First-principles data

the lithium platinum hydride Li4Pt9H27 (space group P6/mmm, #191) was studied in r²SCAN, where its crystallographic density D_x equals 7.48 g cm⁻³, its formation energy ΔE_cp relative to the most competing phases equals 42 meV/atom, its E_coh equals 3.17 eV/atom and its DOS(E_F) equals 0.13 per eV per atom.